DFT results

Crystal, Case, Theory, Remark, Result
pristine Si(001)(2×1), "band of the antisymmetric Ge-H stretch of GeH3 bonded to Ge (2 modes per cell) at the reacting site after the step GeH4(g) → GeH3* + H* (at neighbouring atoms of two dimers in one row (bare Si and bare Ge)), slab model with a cell area of 2.4 nm²", r²SCAN+rVV10, the product may have lower forms, ω_harm (lowest mode of the band) 2157 cm⁻¹; highest harmonic frequency in the band 2165 cm⁻¹
amorphous SiO2 with 4.1 Si-CH3 per nm², "band of the umbrella of CH3 bonded to Si (6 modes per cell), 1.5 nm² cell", r²SCAN+rVV10, "such values missed their lab check in r2SCAN+rVV10; one small patch, and a learned potential made the glass", ω_harm (lowest mode of the band) 1260 cm⁻¹; highest harmonic frequency in the band 1287 cm⁻¹; harmonic infrared absorption frequency for surface-normal polarisation 1283 cm⁻¹; harmonic frequency ω as probed by a surface-parallel IR field 1273 cm⁻¹